DFT results

* first transition state in the aqueous cleavage of the Si-C bond of Si(OH)3-CF3 (a cluster model of a low-k film, as made or after a plasma) by HF, 3 further explicit waters, etchant at 1 mol/L, associative path; at this point: Si-F forms and 2 H transfers: ωB97M-V/SMD//B3LYP-D4 Wiberg bond index (WBI) for the Si-C bond to the departing group 0.67, intrinsic atomic orbital (IAO) charge on the Si center 1.77 e, IAO partial charge of the leaving carbon atom 0.57 e, Wiberg bond order (WBO) of the forming silicon–fluorine bond 0.14
* amorphous indium-zinc oxide (1:5 In:Zn), O atom (bonded to 1 In and 3 Zn; 3.78 Å from the defect) at interstitial H (charge +1; as a hydroxyl; nearest metals Zn at 2.3 Å, Zn at 2.4 Å, Zn at 2.5 Å, Zn at 2.6 Å and Zn at 3.1 Å): DFT-r2SCAN (remark: not checked against measurements; a learned potential made the glass; without the cell's charged background, about 0.2 eV higher per unit of positive charge; with the core hole its sign may differ) initial-state ΔBE(O 1s) vs. the O mean in the defect-free film 0.69 eV, initial-state O 1s core-level binding energy shift relative to the same atom in the defect-free structure 0.55 eV
* amorphous indium gallium zinc oxide with an atomic ratio of In:Ga:Zn = 3:1:1, O atom (neighbours Ga at 1.84 Å (which has 4 O), In at 2.12 Å (5 O), In at 2.13 Å (6 O), In at 2.47 Å (6 O); 2.4 Å from the defect) at an O vacancy holding one H (charge +1; as H on metal; the missing O was bonded to 3 In; nearest metals In at 2.0 Å, In at 2.1 Å, In at 2.3 Å, Zn at 2.8 Å and Ga at 3.3 Å): HSE06 ΔSCF on r2SCAN geometries (remark: not checked against measurements; a learned potential made the glass; includes a lasting rearrangement of the glass; without the cell's charged background, about 0.2 eV higher per unit of positive charge) ΔEB(O 1s) with respect to the pristine-film O average 0.48 eV
* clean Si(001)-2×1, band of the Sn-H stretch of SnH bonded to three Si (one mode per cell) at the reacting site after the step GeH4(g) → GeH3* + H* (at the two atoms of one dimer (bare Si and bare Sn)), 2.4 nm² cell: DFT-PBEsol (remark: the product may have lower forms) bond length averaged over the stretching bonds 1.721 angstrom
* pristine Co(0001), surface Co atom (bonded to 9 Co, and to S of the adsorbate; 0.1 Å above the adsorbate-free surface's top heavy atom; one of 3 alike) beside reacted COS (split into CO (on Co) and S (on Co)), coverage 1.19 per nm²: r2SCAN+rVV10 (remark: other products may be lower) minimum Co–Co bond length 2.42 angstrom, maximum Co–Co bond length 2.55 angstrom, surface–adsorbate Co–S bond length 2.18 angstrom
* P21/c HfO₂ with 6.25% of the cations replaced by Sc, charge-balanced by O vacancies at 1.56% site concentration, clamped to the polar phase's (001) plane at +2% biaxial strain, in its own lowest orientation, one quasi-random Hf30Sc2O63 cell: r2SCAN+rVV10 average bond distance of Hf to its bonded neighbors 2.121 angstrom
* silanol-terminated SiO₂ (α-cristobalite, (101) face) with 4.9 single ≡Si–OH sites per nm², C atom (in a molecule with no bond to the surface; bonded to 4 C; one of 2 alike) of intact adsorbed 2,2,6,6-tetramethyl-3,5-heptanedione (enol), coverage 0.61 per nm²: r2SCAN ΔSCF on r2SCAN+rVV10 geometries (remark: not checked against measurements) core-level C 1s binding-energy shift (relative to C bonded to 4 C in gaseous Hthd, a mean over 2 such atoms) 0.20 eV, initial-state part of the C 1s shift (relative to C bonded to 4 C in gaseous Hthd, a mean over 2 such atoms) 0.78 eV, final-state (screening) part of the C 1s shift (relative to C bonded to 4 C in gaseous Hthd, a mean over 2 such atoms) -0.58 eV
* breaking of the Si-N bond by H₂PO₄⁻(aq) in SiN_x modeled as the cluster Si(NH₂)₂(OH)-N(SiH₃)₂, 3 further explicit waters, etchant at 1 mol/L, an alternative to the lowest path found, associative path: r2SCAN-D4/SMD//B3LYP-D4 (remark: this method missed its lab check; ωB97M-V's Si-N barriers are far below those from measured etch rates) Gibbs energy of activation at 25 °C taken as the largest increase from the reactants or any preceding minimum 28.2 kJ mol⁻¹
* m-hafnium dioxide, N_O-Liᵢ pair, charge -1, spin 1/2, on the O site with 4 Hf at a mean 2.20 Å, about C1 symmetry, nucleus: Hf with 7 O at 2.04 to 2.26 Å, 5.76 Å from the atom with the most spin: DD-PBE0 on HSE06 geometries (remark: hardly checked against measurements for such a metal; this charge is never the stable one; the orbital term is left out, and may be large; the isotropic part lacks core polarization) Hf-177 isotropic HFCC 16.5 MHz, dipolar ¹⁷⁷Hf hyperfine coupling constant T (A∥ = a_iso + 2T) -0.55 MHz
* amorphous gallium-zinc oxide (1:1 Ga:Zn), O atom (bonded to 3 Ga; 2.60 Å from the defect) at an O vacancy holding two H (charge +2; as one H on metal and a hydroxyl; the missing O was bonded to 2 Ga and 1 Zn; nearest metals Ga at 1.7 Å, Ga at 1.9 Å, Zn at 2.3 Å, Zn at 2.7 Å and Ga at 3.4 Å): LAK on r2SCAN geometries (remark: such values missed their lab check; a learned potential made the glass) oxygen-17 quadrupolar coupling C_Q 4.21 MHz
* an O vacancy with added S near the interface of amorphous Al2O3 on β-Ga2O3(-201), 1.1 Å into the β-Ga2O3 from interface 1: TASK (remark: one site in one model; shallow levels aren't counted) equilibrium charge state for EF at EV of β-Ga₂O₃ 2 e, lowest-formation-energy charge state, EF at CBM of β-Ga₂O₃ 0.00 e
* ZnO (P63mc) with I on 1.39% of the O sites (5.9×10²⁰ cm⁻³), periodic array of neutral dopants, at the undoped r2SCAN lattice: DFT-r2SCAN (remark: the same calculation in HSE06 missed its lab check) relative SOC correction to m_opt for the undoped host with rigid bands at the same electron concentration n 0.0 %